DFT results

Compound, Symmetry, Method, Remark, Result
CdSbAs, I2_12_12_1, HSE06+D3, with spin-orbit coupling, energy relative to competing phases 31 meV/atom
Mg2SrGe, P4/nmm, r²SCAN, -, formation energy -0.28 eV atom⁻¹
Zn2Cu3O5, C2/m, r2SCAN+rVV10, -, magnetic moment per atom 0.00 μ_B/atom
K2SnSi3O9, R3, an optimally tuned hybrid with spin-orbit coupling, -, calculated electronic band gap 7.94 eV
SnZnCaN2, Pnma, r²SCAN, -, magnetic moment per atom 0.00 μ_B/atom
Zn3TiO5, Pca21, r²SCAN, -, volume 11.4 Å3/atom
PmS2, P2_1/c, r²SCAN, 4f levels left out, calculated electronic band gap 0.65 eV
GaFeCuGeO6, Cm, r2SCAN+U+rVV10, -, volume 10.8 Å3/atom